Calculated properties

We ran PET-OMat-S (machine-learned potential) on MgRhNi2C (space group P4/mmm) and found that its bulk modulus is 181 GPa.
When trigonal InGa4AlSb6 (space group P3m1, no. 156) (uniaxial strain ε = -4.5% along [11-20]) is calculated with MACE-MPA-0 (machine-learned potential), the energy relative to the unstrained cell is 13.18 meV/atom and the uniaxial stress, positive in tension is -3.040 GPa.
We ran PBEsol on Li2HgSiSe4 (space group I-4) and found that its computed band gap is 1.95 eV.
When rhombohedral Ti2GaP (space group R-3m, no. 166) is calculated with PET-MAD-S 1.6 (machine-learned potential), the shear modulus (Hill average) is 46.26 GPa, the Young's modulus (Hill average) is 123.1 GPa, the elastic constant C11 is 193.2 GPa, the elastic constant C12 is 79.87 GPa, the elastic constant C13 is 102.5 GPa and the elastic constant C33 is 140.0 GPa.
When Sc4CS2 (space group Cmmm) is calculated with r2SCAN, the density of states within about 0.2 eV of the Fermi level is 0.472 states/eV per atom.
We ran AM05+U on Ra2ZnSeO6 (space group Fm-3m) and found that its lowest optical phonon at the zone centre (negative if imaginary) is 56.77 cm⁻¹.
We ran r2SCAN on tetragonal ordered BeCd0.5Hg0.5Te2 (space group I-4, no. 82) and found that its volume is 28.2 Å³ per atom.
When monoclinic ordered Cs0.5Rb0.5HSe (space group Pm, no. 6) is calculated with MACE-MPA-0 (machine-learned potential) (remark: doubtful: it relaxed to a cell whose proportions differ from the given one's by over 8%), the lowest optical phonon at the zone centre (negative if imaginary) is 22.81 cm⁻¹.